Simulation summary

crystal; case; functional; remark; log10 of the reverse reaction rate per site in s⁻¹ at unit coverages and 300 °C
bond-breaking step SiH4* → SiH3* + H* on fluorine-precovered molybdenum (110), 10.7 F nm⁻²; surface cell area 1.12 nm²; harmonic transition-state theory on RPBE//rev-vdW-DF2; "the layer rearranges into a higher form than its reference, and a lower one may exist; an adsorbed state may be short-lived; the layer has a lower arrangement that the search missed"; 2.2